With SevenNet-0 (machine-learned potential), we obtain for RuCo2Pt5Ni2 (P2/m) an enthalpy of formation of -0.03 eV/atom.
With rVV10, we obtain for C14H14N4O6 (P-1) an enthalpy of formation of -0.44 eV/atom.
With SOGGA11, we obtain for V2Pd3Zn (P4/mmm) an enthalpy of formation of -0.35 eV/atom.
Calculations on Ti2CrSi6 (C222) with BEEF-vdW yield an enthalpy of formation of -0.44 eV/atom.
Calculations on Zr2YSe4 (P2/m) with MACE-MPA-0 (machine-learned potential) yield an enthalpy of formation of -1.47 eV/atom.
Calculations on IrAg7 (Fm-3m) with DFT-PBEsol yield an enthalpy of formation of 0.17 eV/atom.
With PET-OMAD-S (machine-learned potential), we obtain for WRe2S2Se4 (Cm) (remark: doubtful: it includes the strain energy of another functional's geometry) an enthalpy of formation of -0.43 eV/atom.
Calculations on HfSe2I2 (P-1) with rev-vdW-DF2 yield an enthalpy of formation of -1.03 eV/atom.
Calculations on antiferroelectric KCN with MACE-MPA-0 (machine-learned potential) (remark: doubtful: it relaxed to a cell whose proportions differ from the given one's by over 8%) yield an enthalpy of formation of -0.32 eV/atom. In experiments on KCN (Fm-3m), the formation enthalpy is -113.5 kJ/mol (298 K).
Calculations on Ba2Lu2O5 (Ima2) with DFT-PBEsol yield an enthalpy of formation of -3.20 eV/atom.
Calculations on BaSmGe2 (Cmcm) with DFT-r2SCAN yield an enthalpy of formation of -0.75 eV/atom.
With DFT-r2SCAN, we obtain for Nb5MnIr4 (P4/mmm) an enthalpy of formation of -0.42 eV/atom.
With DFT-PBEsol, we obtain for Na6H4ClF (C2/m) an enthalpy of formation of -0.86 eV/atom.
With DFT-HSE06, we obtain for LiLaPt2Al2 (P-3m1) an enthalpy of formation of -1.08 eV/atom.
Calculations on Ir3Sn7 (Im-3m) with TM (remark: doubtful: it includes the strain energy of another functional's geometry) yield an enthalpy of formation of -0.40 eV/atom.
Calculations on CaPb2S3 (P-3m1) with OFR2 yield an enthalpy of formation of -1.19 eV/atom.